Compound & Symmetry & Case & Theory & Result \\
\hline
Ca2Y3Ge3 & P63/mcm & (10-11) surface & r2SCAN meta-GGA & E_vac − EF 3.41 eV \\
warwickite-type ScMgBO4 & - & - & HSE06 hybrid DFT & calculated direct band gap 6.60 eV \\